one Sb atom on free-standing monolayer GaS with one S vacancy in the upper face was studied in RPBE on r2SCAN+rVV10 geometries (remark: not checked against measurements; may not be converged), where its through-plane migration barrier across the sheet from the deepest site equals 3.17 eV. lone Hf atom on a free-standing 1H-MoS2 sheet, one layer thick, with Re substituting for one Mo was studied in HSE06+rVV10 on r2SCAN+rVV10 geometries (remark: not checked against measurements; a lower state that displaces an atom of the sheet isn't counted), where its through-plane migration barrier across the sheet from the deepest site equals 1.89 eV.